CdSnAs₂ (cadmium tin diarsenide) [Pbam], face: (0 2 1)
functional: r2SCAN+rVV10
share of the equilibrium shape on {021}: 3 %